{"compound": "ordered Mg0.25Cd0.75S0.5Te0.5(010) slab", "space_group": "Cm", "system": "film thickness 10.9 Å", "method": "DFT (r2SCAN)", "ionization potential (IP) [eV]": 5.88}
{"compound": "alpha-IrLi2O3(010) slab", "space_group": "C2/m", "system": "film thickness 12.6 Å", "method": "DFT (r2SCAN)", "ionization potential (IP) [eV]": 5.50}
{"compound": "Ag2CdSiSSe3", "space_group": "Cm", "system": "(010) surface, 8.2 Å film", "method": "DFT (LDA)", "ionization potential (IP) [eV]": 5.80}
{"compound": "B2O6U", "space_group": "C2/c", "system": "sheet, 2-layer", "method": "HSE12s", "ionization potential (IP) [eV]": 9.66}
{"compound": "Zn5SSe2Te2", "space_group": "I-4m2", "system": "(100) surface, 4.1 Å film", "method": "DFT (LDA)", "ionization potential (IP) [eV]": 5.44}
{"compound": "La2N4W(001) slab", "space_group": "Fddd", "system": "film thickness 16.4 Å", "method": "DFT (r2SCAN)", "ionization potential (IP) [eV]": 5.12}
{"compound": "CsHg2InSe4(100) slab", "space_group": "I222", "system": "film thickness 13.7 Å", "method": "DFT (r2SCAN)", "ionization potential (IP) [eV]": 5.54}
{"compound": "NaLi4NBr2", "space_group": "R-3m", "system": "(11-20) surface, 9.5 Å film", "method": "r2SCAN+D3(BJ)-ATM", "ionization potential (IP) [eV]": 3.43}
{"compound": "BaF6Si(11-20) slab", "space_group": "R-3m", "system": "film thickness 14.4 Å", "method": "rMS-RPBEl", "ionization potential (IP) [eV]": 8.67}
{"compound": "InGaAl2O6", "space_group": "C2/c", "system": "(100) surface, 8.0 Å film", "method": "DFT (r2SCAN)", "ionization potential (IP) [eV]": 7.70}
{"compound": "Hg2Zn3S5", "space_group": "Imm2", "system": "(100) surface, 3.9 Å film", "method": "hybrid DFT (HSE06)", "ionization potential (IP) [eV]": 6.55}
{"compound": "Al2B2GaN5(010) slab", "space_group": "Imm2", "system": "film thickness 7.1 Å", "method": "hybrid DFT (HSE06)", "ionization potential (IP) [eV]": 4.68}
{"compound": "MgVO3", "space_group": "Cmcm", "system": "(110) surface, 4.7 Å film", "method": "DFT (r2SCAN)", "ionization potential (IP) [eV]": 5.12}
{"compound": "ordered In0.5Al0.5Sb(100) slab", "space_group": "P-4m2", "system": "film thickness 20.2 Å", "method": "hybrid DFT (HSE06)", "ionization potential (IP) [eV]": 4.97}
{"compound": "ordered In0.2Ga0.4Al0.4P(010) slab", "space_group": "Cm", "system": "film thickness 3.9 Å", "method": "hybrid DFT (HSE06)", "ionization potential (IP) [eV]": 6.23}
{"compound": "AlGaSSe2(010) slab", "space_group": "Cc", "system": "film thickness 17.2 Å", "method": "HSE12s+SOC", "ionization potential (IP) [eV]": 6.62}